Simulation summary

Within DFT (LDA), tetragonal ordered In<sub>0.5</sub>Al<sub>0.25</sub>Ga<sub>0.25</sub>S in I-42m, #121 is found to have a ΔH<sub>f</sub> of -0.80 eV atom⁻¹.
Within DFT (r2SCAN), tetragonal YRu<sub>2</sub>B<sub>2</sub> in I4/mmm, #139 is found to have a ΔH<sub>f</sub> of -0.57 eV atom⁻¹.
Within PET-OMAD-S (machine-learned potential), rhombohedral In<sub>3</sub>AlP<sub>3</sub>Bi in R3m, #160 is found to have a ΔH<sub>f</sub> of -0.13 eV atom⁻¹.
Within DFT (r2SCAN), monoclinic CsSiH<sub>2</sub> in C2, #5 is found to have a ΔH<sub>f</sub> of -0.20 eV atom⁻¹.
Within DFT (LDA), cubic MgLuCu<sub>2</sub> in Fm-3m, #225 is found to have a ΔH<sub>f</sub> of -0.19 eV atom⁻¹.
orthorhombic ordered Ni<sub>2</sub>Ga<sub>0.5</sub>Al<sub>0.5</sub>Sn in Pmmm, #47 was studied in DFT (r2SCAN), where its ΔH<sub>f</sub> equals -0.17 eV atom⁻¹.
cubic Mg<sub>2</sub>PdAg in Fm-3m, #225 was studied in DFT (PBEsol), where its ΔH<sub>f</sub> equals -0.47 eV atom⁻¹.
trigonal MgZnInSn in P3m1, #156 was studied in DFT (r2SCAN), where its ΔH<sub>f</sub> equals 0.03 eV atom⁻¹.